First-principles data

| formula | space group | method | result |
|---|---|---|---|
| Na3Cr4O8 | R3m | r2SCAN meta-GGA | E_f -2.25 eV atom⁻¹ |
| Cu2ZnAl3 | Cmcm | r2SCAN meta-GGA | net spin moment 0.00 μ_B/atom |
| K3Fe2Br2Cl7 | C2 | r2SCAN+U+rVV10 | maximum local magnetic moment 3.94 μB; saturation magnetization 0.00 T; energy gain of the FM state over the most stable alternative spin configuration -66 meV per magnetic atom |
| La2Pt2CdH5 | P4/mbm | r2SCAN+D4 | calculated band gap Eg 0.00 eV |
| (PHClF)(PClF2) | P1 | r2SCAN+D4 | mean atomic volume 19.6 Å^3/atom |
| CsAu2As | Pnma | r2SCAN meta-GGA | E_f -0.46 eV atom⁻¹ |
| RbInS2 | I-42d | r2SCAN meta-GGA | E_f -1.13 eV atom⁻¹ |
| LiMg5Ni2O8 | P4/mmm | r2SCAN meta-GGA | E_f -2.35 eV atom⁻¹ |
| chalcopyrite LiInS2 | I-42d | HSE06 hybrid DFT | E_f -1.07 eV atom⁻¹ |
| TlAgCd2Se4 | I-42m | r2SCAN+rVV10 | net spin moment 0.00 μ_B/atom |
| SrCaFe2O5 | C2 | r2SCAN+U | mean atomic volume 13.0 Å^3/atom |
| GdCr2GeAs | I4mm | r2SCAN meta-GGA | E_f -0.59 eV atom⁻¹ |
| KSrP | P63/mmc | LAK | E_f -0.84 eV atom⁻¹ |
| CuInGeSe4 | I-4 | r2SCAN+rVV10 | G 24 GPa; E-modulus 60 GPa |
| Mg2Fe(CN)6 | P-31m | r2SCAN, Reuss's bound at 300 K | BR (300 K, r2SCAN) 67.8 GPa |
| Li2YScO4 | P2/c | the RPA on formation and cohesion (on PBEsol's orbitals) | RPA-calculated E_form -3.18 eV atom⁻¹; cohesive energy in the random-phase approximation 5.70 eV atom⁻¹ |